Simulation summary

Crystal & Space group & System & Theory & Remark & Result \\
\hline
InP & F-43m & Si on P's site at the P core of the Lomer edge dislocation, Burgers vector 1/2⟨110⟩, line along ⟨110⟩, glide plane (001), core structure: 5/7 ring, one defect per 16.7 Å of line & r2SCAN & the crystal between the cell's cores is strongly sheared & dNN(Si), bulk, q = -1 2.53 angstrom; Löwdin charge of Si in the bulk, charge state -1 -0.29 e \\
niobium & No. 229 & Nb-site Si impurity at the mixed dislocation (b = 1/2⟨111⟩, character angle 71°), 1/2⟨111⟩(110) slip system, dislocation line along ⟨111⟩, one defect every 8.5 Å along the dislocation & PBEsol & - & dNN(Si) in the bulk 2.80 angstrom; Löwdin partial charge of Si in bulk material -0.37 e \\